First-principles data

Formula; Space group; Functional; Cell volume per atom [A^3/atom]
CsGaBiH; P3m1; LDA; 27.8
tetragonal Fr2PtH2; No. 139; r²SCAN; 27.8